Calculated properties

r²SCAN+SOC predicts that In6Sb3Te2Se [C2/m] has a calculated band gap of 0.00 eV. MS2 predicts that CaMn₂As₂ [No. 164] (+1% biaxial strain in the (0001) plane) (remark: not the ground state; doubtful: the run may have ended in a false, metastable or unconverged electronic or spin state) has a net magnetic moment of 0.82 μB/atom. HSE12s gives Ag2Zn2AlInSe6 [P1] an energy of mixing from AgZnInSe3 and AgZnAlSe3 in the Cm structure of 1.488 meV/atom. PET-OMAD-S+D3(BJ) (machine-learned potential) gives Ba2GeSiN4 [I-4] a formation energy of -1.02 eV/atom. r²SCAN+D4 gives CdZn₃Se₃Te [No. 156] (remark: doubtful: the gap is so narrow that the bands may be inverted) a mean electron effective mass of 0.10 m_e. PBEsol predicts that Ge₄SeTe₃ [No. 65] has a bulk modulus of 58 GPa. MACE-MPA-0 (machine-learned potential) gives RbKSn₂Sb₂ [No. 99] a formation energy of -0.25 eV/atom. r²SCAN+SOC predicts that GaIn4As4N [Imm2] (remark: doubtful: it includes the strain energy of another functional's geometry) has a formation energy of -0.21 eV/atom.